Simulation summary

[DFT (PBEsol)] TiMn2B4 in Immm, orthorhombic: phonon-limited resistivity at 300 K along the best direction = 14.73 μΩ cm, mean spin polarisation of a current that phonons alone scatter = 25 %, size of the mean spin polarisation of a current that phonons alone scatter = 25 %, largest spin polarisation along any direction of a current that phonons alone scatter = 40 %
[DFT (r2SCAN)] Li7BaCd in Amm2, orthorhombic: density = 2.18 g/cm³, energy above competing phases = 56 meV/atom, cohesive energy = 1.60 eV/atom, states at Fermi level = 0.59 per eV per atom
[DFT (r2SCAN)] LuCuSe2 in P3m1, trigonal: hole mass in the heaviest direction = 0.886 mₑ, holes' distance to the next band at their edge = 0.00 eV
[DFT (r2SCAN)] CdTc2O6S2 in P-3m1: formation energy = -1.14 eV/atom
[r²SCAN, averaged at 300 K] AgFeS2 in I-42d: mean hole mass = 1.09 mₑ
[r²SCAN+rVV10] ScMgSbTe in P3m1, trigonal: density = 5.09 g/cm³, energy above competing phases = 55 meV/atom, cohesive energy = 3.86 eV/atom
[r²SCAN+rVV10] SrAuO2 in P4/mmm: density = 8.84 g/cm³, energy above competing phases = 154 meV/atom, cohesive energy = 4.50 eV/atom, states at Fermi level = 0.11 per eV per atom
[Boltzmann equation in PET-MAD, on a structure that the potential relaxed and DFT didn't] NaAlSi2S6 in Cc, monoclinic, temperature: 300: share of the lattice thermal conductivity that is tunnelling between modes at 300 K by the Boltzmann equation in a learned potential = 31 %, share of the heat-carrying phonons' scattering that is by four-phonon collisions at 300 K by the Boltzmann equation in a learned potential = 15 %, free path beyond which half of the heat is carried at 300 K by the Boltzmann equation in a learned potential = 12.0 nm
[DFT (r2SCAN)] ThCr2Si2-type LuIr2Si2 in I4/mmm: formation energy = -1.12 eV/atom
[DFT (r2SCAN)] ThIrSb in Pnma, orthorhombic: formation energy = -0.98 eV/atom
[DFT (PBE)] KBaHg2 in Fm-3m, cubic: magnetic moment = 0.00 μB/atom
[r²SCAN, of the electrons alone, at long wavelengths] ThCu2P2 in P-3m1, trigonal: birefringence = 0.328, refractive index = 4.601